First-principles data

Q: What does r²SCAN give for zircon-type yttrium chromate(V)?
A: The maximum local moment m_max is 0.80 μ_B, the saturation magnetic polarisation J_s is 0.15 T, the magnitude of the spin polarization at the Fermi level is 100 % and the energy by which FM order is favored over the best competing order is 18 meV per magnetic atom.

Q: What does r²SCAN give for cubic YMn7O12 (Im-3, no. 204)?
A: The maximum local moment m_max is 3.43 μ_B, the saturation magnetic polarisation J_s is 1.61 T, the magnitude of the spin polarization at the Fermi level is 100 % and the energy by which FM order is favored over the best competing order is 6 meV per magnetic atom.

Q: What does r²SCAN give for GdNi3IrB (P6/mmm) (remark: the magnetic order is undecided)?
A: The maximum local moment m_max is 7.04 μ_B, the saturation magnetic polarisation J_s is 0.97 T, the magnitude of the spin polarization at the Fermi level is 32 % and the energy by which FM order is favored over the best competing order is 0.0 meV per magnetic atom.

Q: What does r2SCAN+U give for triclinic Pb3W2Tc2O13 (P1, no. 1)?
A: The maximum local moment m_max is 1.51 μ_B and the saturation magnetic polarisation J_s is 0.00 T.